K2AuBr5 (C2/m) by PBEsol (remark: doubtful) -> direction-averaged hole mass m_h (harmonic mean) 0.286 m_0